{"compound": "B2 RuAl", "space_group": "Pm3̄m", "method": "DFT (LDA)", "remark": "without LO-TO splitting", "maximum zone-center phonon frequency (no LO-TO splitting) [cm^-1]": 326}
{"compound": "ZnPb₃S₃Se", "space_group": "Pm", "method": "PBE0", "calculated E_gap [eV]": 2.26}